Task: estimate the HSE06 hybrid DFT result for the (1 0 0) surface plane of ZnBeS₂ in Pna2₁ (outermost layer ZnBeS₂, subsurface ZnBeS₂, from the bulk band edges).
Answer: electron affinity (EA) 2.21 eV

Q: What does HSE06 hybrid DFT give for the (001) surface of Zn2SeS in P-4m2 (ending in half a plane of Zn over Se, from the bulk band edges)?
A: The electron affinity (EA) is 3.23 eV.